First-principles data

- bare Cu(111), ordered monolayer of the amine C10H6F17N (R-NH2 → RNH2*, R = 1H,1H,2H,2H-perfluorodecyl), 2.6 molecules per nm², 1 per cell: optB88-vdW on rev-vdW-DF2 geometries (remark: not checked against measurements) reaction energy per molecule (from the uncoated surface and the gas, negative if favourable) -1.78 eV
- clean molybdenum (110) surface, ordered monolayer of the thiol C11H24OS (R-SH → RS* + ½ H2, R = 11-hydroxyundecyl), molecular coverage 3.58 nm⁻², 1 per periodic cell: r2SCAN+rVV10 on rev-vdW-DF2 geometries (remark: not checked against measurements) reaction energy per molecule (from the uncoated surface and the gas, negative if favourable) -3.67 eV, work function of the uncoated surface 4.76 eV
- adsorbate-free α-Al2O3(0001), ordered monolayer of the carboxylic acid C12H22O2 (R-COOH → RCOO* + H*, R = undec-10-enyl, H* on a surface anion), molecular coverage 3.41 nm⁻², 2 per periodic cell: BEEF-vdW on rev-vdW-DF2 geometries (remark: not checked against measurements) reaction energy per molecule (from the uncoated surface and the gas, negative if favourable) -2.87 eV
- clean tungsten (110) surface, ordered monolayer of the thiol C11H24OS (R-SH → RS* + ½ H2, R = 11-hydroxyundecyl), molecular coverage 4.04 nm⁻², 2 per periodic cell: r2SCAN+rVV10 on rev-vdW-DF2 geometries (remark: not checked against measurements) reaction energy per molecule (from the uncoated surface and the gas, negative if favourable) -3.54 eV, work function of the uncoated surface 5.02 eV
- HfO2(-111) (monoclinic, clean surface), ordered monolayer of the carboxylic acid C12H24O3 (R-COOH → RCOO* + H*, R = 11-hydroxyundecyl, H* on a surface anion), molecular coverage 4.58 nm⁻², 2 per periodic cell: r2SCAN+rVV10 on rev-vdW-DF2 geometries (remark: not checked against measurements) reaction energy per molecule (from the uncoated surface and the gas, negative if favourable) -3.28 eV
- clean cobalt (0001) surface, ordered monolayer of the phosphonic acid C4H11O3P (R-PO(OH)2 → RPO3H* + ½ H2, R = butyl), molecular coverage 3.81 nm⁻², 1 per periodic cell: optB88-vdW on rev-vdW-DF2 geometries (remark: not checked against measurements) reaction energy per molecule (from the uncoated surface and the gas, negative if favourable) -2.14 eV
- adsorbate-free anatase TiO2(101), ordered monolayer of the alcohol C12H26O (R-OH → RO* + H*, R = dodecyl, H* on a surface anion), molecular coverage 2.58 nm⁻², 1 per periodic cell: optB88-vdW on rev-vdW-DF2 geometries (remark: not checked against measurements; protons moved, so the layer isn't quite the equation's product) reaction energy per molecule (from the uncoated surface and the gas, negative if favourable) -2.36 eV
- clean gold (111) surface, ordered monolayer of the carboxylic acid C5H10O2 (R-COOH → RCOO* + ½ H2, R = butyl), molecular coverage 3.92 nm⁻², 2 per periodic cell: r2SCAN+rVV10 on rev-vdW-DF2 geometries (remark: not checked against measurements; without the herringbone reconstruction) reaction energy per molecule (from the uncoated surface and the gas, negative if favourable) -0.13 eV, work function of the uncoated surface 5.30 eV
- clean ruthenium (0001) surface, ordered monolayer of the phosphonic acid C4H11O3P (R-PO(OH)2 → RPO3* + H2, R = butyl), molecular coverage 4.54 nm⁻², 2 per periodic cell: optB88-vdW on rev-vdW-DF2 geometries (remark: not checked against measurements) reaction energy per molecule (from the uncoated surface and the gas, negative if favourable) -2.40 eV
- α-quartz SiO2(0001) with a surface concentration of geminal silanols of 9.7 × 10¹⁴ cm⁻², ordered monolayer of the silanetriol C12H12O3Si (O-H* + R-Si(OH)3 → O-Si(OH)2R* + H2O, R = biphenyl-4-yl), molecular coverage 3.25 nm⁻², 2 per periodic cell: BEEF-vdW on rev-vdW-DF2 geometries (remark: not checked against measurements; the silanes aren't cross-linked) reaction energy per molecule (from the uncoated surface and the gas, negative if favourable) -0.69 eV